{"compound": "BCl3 on GaN(10-10) with full OH coverage of the top Ga atoms and full H coverage of the top N atoms (one per atom)", "system": "coverage 1.01 per nm², reacted: split into BOHCl2 (with OH from the surface, unbound) and Cl (on Ga), 1 B-Cl bond opened", "method": "ωB97M-V//r²SCAN+rVV10", "remark": "not checked against measurements; other products may be lower", "reactive adsorption energy from the gas (negative if exothermic) [eV]": -1.92}
{"compound": "trimethylindium (TMIn) adsorbed on a bare Cu(110) slab", "system": "coverage 0.93 per nm², reacted: split into InCH3 (on Cu) and 2 × CH3 (on Cu), 2 In-C bonds opened", "method": "rev-vdW-DF2", "remark": "the same calculation in r2SCAN+rVV10 missed its lab check", "reactive adsorption energy from the gas (negative if exothermic) [eV]": -2.32}
{"compound": "SiH2Cl2 adsorbed on a bare TiC(100) slab", "system": "coverage 0.82 per nm², reacted: split into SiH2Cl (on C and Ti) and Cl (on Ti), 1 Si-Cl bond opened", "method": "vdW-DF2", "remark": "the same calculation in r2SCAN+rVV10 missed its lab check; other products may be lower", "reactive adsorption energy from the gas (negative if exothermic) [eV]": -0.97}
{"compound": "Zr(NEtMe)4 adsorbed on hydroxylated rutile SnO2(110), with 4.7 terminal OH and 4.7 bridging OH per nm²", "system": "coverage 0.58 per nm², reacted: ZrC12H33N4 (with H from the surface, on O)", "method": "r²SCAN+rVV10", "remark": "not checked against measurements; depends on the slab's thickness; other products may be lower", "reactive adsorption energy from the gas (negative if exothermic) [eV]": -2.29}
{"compound": "atomic N adsorbed on hydroxylated monoclinic ZrO2(-111), with 2.3 terminal OH, 2.3 bridging OH and 2.3 H2O per nm²", "system": "coverage 0.75 per nm², reacted: NOH2 (with H2O from the surface, on Zr)", "method": "rev-vdW-DF2//r²SCAN+rVV10", "remark": "not checked against measurements; other products may be lower", "reactive adsorption energy from the gas (negative if exothermic) [eV]": -2.28}
{"compound": "H2O2 adsorbed on the clean Pt(111) surface", "system": "coverage 0.94 per nm², reacted: split into 2 × OH (on Pt), 1 O-O bond opened", "method": "RPBE", "remark": "the same calculation in r2SCAN+rVV10 missed its lab check; other products may be lower", "reactive adsorption energy from the gas (negative if exothermic) [eV]": -1.73}
{"compound": "SiH3(NiPr2) adsorbate on the Ti-terminated face of bare TiN(111)", "system": "coverage 1.08 per nm², reacted: split into SiC6H14N (on Ti) and 3 × H (on Ti), 2 Si-H and 1 C-H bonds opened", "method": "rev-vdW-DF2", "remark": "the same calculation in r2SCAN+rVV10 missed its lab check; other products may be lower", "reactive adsorption energy from the gas (negative if exothermic) [eV]": -5.97}
{"compound": "SiH2I2 on hydroxylated β-phase Ga2O3(010), 5.8 terminal and 5.8 bridging OH per nm²", "system": "coverage 0.73 per nm², reacted: split into SiH2I (on O) and I (on Ga), 1 I-Si bond opened", "method": "ωB97M-V//r²SCAN+rVV10", "remark": "not checked against measurements; other products may be lower", "reactive adsorption energy from the gas (negative if exothermic) [eV]": -2.09}
{"compound": "O3 adsorbed on a bare InAs(110) slab", "system": "coverage 0.64 per nm², reacted: split into O2 (on As and In) and O (on As and In), 1 O-O bond opened", "method": "ωB97M-V//r²SCAN+rVV10", "remark": "the same calculation in r2SCAN+rVV10 missed its lab check; other products may be lower", "reactive adsorption energy from the gas (negative if exothermic) [eV]": -4.86}
{"compound": "NF3-adsorbed hydroxylated bixbyite In2O3 (111) surface, 3.4 bridging OH groups/nm²", "system": "coverage 0.56 per nm², reacted: split into NO (with O from the surface, on O) and 3 × F (on In), 3 F-N bonds opened", "method": "ωB97M-V//r²SCAN+rVV10", "remark": "not checked against measurements; other products may be lower", "reactive adsorption energy from the gas (negative if exothermic) [eV]": -5.54}
{"compound": "CH3COOH/ZrN(100) (clean surface)", "system": "coverage 0.73 per nm², reacted: split into C2H3O2 (on Zr) and H (on Zr), 1 O-H bond opened", "method": "rev-vdW-DF2", "remark": "the same calculation in r2SCAN+rVV10 missed its lab check; other products may be lower", "reactive adsorption energy from the gas (negative if exothermic) [eV]": -3.00}
{"compound": "B2H6 adsorbed on a bare Cu2O(111) slab", "system": "coverage 0.81 per nm², reacted: 1 of its B on 1 Cu, 1 of its B on 1 O, 2 of its H on 1 Cu, rearranged, and in the adsorbate 1 B-H bond opened", "method": "r²SCAN+rVV10", "remark": "not checked against measurements; other products may be lower", "reactive adsorption energy from the gas (negative if exothermic) [eV]": -1.46}